Calculated properties

According to HSE06 on r²SCAN geometries, a Ga atom (bonded to 4 O at 1.80 to 1.89 Å) (the higher in coupling of 2 such) in InGaZnO4 in the amorphous phase (defect-free, quenched sample 7) (remark: such values missed their lab check; a learned potential made the glass; the sign means little, as η is near 1) has a ⁷¹Ga NMR quadrupolar coupling parameter C_Q of 13.2 MHz.